DFT results

crystal; space group; system; functional; remark; result; experimental value
monoclinic Ge2TeS3; C2, no. 5; -0.5% uniaxial strain along [010]; WC; -; electron effective mass 0.79 m_e; -
monoclinic PbTi3O7; P2_1/m, no. 11; -2% uniaxial strain along [100]; HSEsol; -; theoretical smallest direct gap 3.584 eV; -
tetragonal CrPd5Te; P4/mmm, no. 123; -; MACE-MPA-0 (machine-learned potential); -; volume 17 Å³/atom; -
rhombohedral CdZn3Se3Te; R3m, no. 160; -; DFT-HSE06; -; "lattice constant a 8.385 Å; lattice constant c 10.23 Å; density 5.381 g/cm³; mean distance to the nearest neighbour 2.530 Å"; -
monoclinic C24H12; P2_1/c, no. 14; at 2 GPa; r2SCAN+D3(BJ); -; lowest optical phonon at the zone centre (negative if imaginary) 50.84 cm⁻¹; -
orthorhombic VMnCoCu; Pmmm, no. 47; -; DFT-PBEsol; doubtful; magnetic moment 0.4 μB/atom; -
YTaO4; Cmc21; -3% uniaxial strain along [001]; DFT-r2SCAN; -; "lattice constant a 3.879 Å; lattice constant b 15.25 Å; lattice constant c 5.251 Å; density 7.138 g/cm³; mean distance to the nearest neighbour 1.995 Å; shortest distance from Ta to its first shell of neighbours 1.882 Å"; unstrained YTaO4 (phase not stated): density = 7.5 g/cm³ (Nb-activated phosphor)
trigonal SrRuTeO6; P312, no. 149; -; DFT-r2SCAN; -; "density 5.363 g/cm³; mean distance to the nearest neighbour 2.016 Å; lattice constant a 5.244 Å; lattice constant c 5.361 Å; mean distance from the Ru site to its 6 nearest neighbours 1.997 Å"; -